DFT results

We ran r²SCAN on ZrCuGeP (P4/nmm) and found that its ε″ (interband, 3 eV) is 17 and its ε″ (interband, 5 eV) is 11.